Simulation summary

* lanthanum diiodide (LaI2) (space group #139): revPBE electronic density of states near the Fermi level (within about 0.2 eV) 0.324 states/eV per atom, average Fermi velocity 5.412 10⁵ m/s
* 4Hb-TaSe2 (space group P63/mmc), sheet, 4 layers: PBE+D3(BJ) electronic density of states near the Fermi level (within about 0.2 eV) 0.624 states/eV per atom
* TiMoN2(10-10) surface (space group #164), d_slab = 4.9 Å: r2SCAN+SOC electronic density of states near the Fermi level (within about 0.2 eV) 0.468 states/eV per atom
* AuNiPdSn (space group P3m1): PBEsol electronic density of states near the Fermi level (within about 0.2 eV) 0.492 states/eV per atom, average Fermi velocity 4.687 10⁵ m/s
* TiPdSi2(010) surface (space group #26), d_slab = 9.5 Å: LDA electronic density of states near the Fermi level (within about 0.2 eV) 0.568 states/eV per atom
* nickel germanide (NiGe), film with its surfaces parallel to the (010) planes, thickness of about 10 Å, with substitution of the outermost Ni by Pt: PBE electronic density of states near the Fermi level (within about 0.2 eV) 0.354 states/eV per atom
* Ti2Sn(11-20) surface (space group #194), d_slab = 4.7 Å: PBE electronic density of states near the Fermi level (within about 0.2 eV) 1.282 states/eV per atom
* W2Mo (space group #69): PBE electronic density of states near the Fermi level (within about 0.2 eV) 0.520 states/eV per atom, average Fermi velocity 7.202 10⁵ m/s
* MoSiC2(11-20) surface (space group #156), d_slab = 9.4 Å: PW91 electronic density of states near the Fermi level (within about 0.2 eV) 0.402 states/eV per atom
* Ni2SbTe2 (space group #194): rev-vdW-DF2 electronic density of states near the Fermi level (within about 0.2 eV) 0.513 states/eV per atom
* Ge2MoCrTe6 (space group R3): PBE electronic density of states near the Fermi level (within about 0.2 eV) 0.342 states/eV per atom, spin polarisation in the vicinity of the Fermi level 6.53 %, highest spin moment of any atom 3.090 μB
* α-NaHg: rev-vdW-DF2 electronic density of states near the Fermi level (within about 0.2 eV) 0.392 states/eV per atom